First-principles data

CrGeTe3, 2D form
functional: DFT (r2SCAN)
valence band maximum below the vacuum level: 5.08 eV

WMoS4 (tungsten molybdenum sulfide), 2D form
functional: DFT-PBEsol
valence band maximum below the vacuum level: 5.83 eV

ZnSiBr6, 2D form
functional: HSE06@PBE
valence band maximum below the vacuum level: 7.58 eV

Mg2IBr3, 2D form
functional: rev-vdW-DF2
remark: doubtful
valence band maximum below the vacuum level: 6.83 eV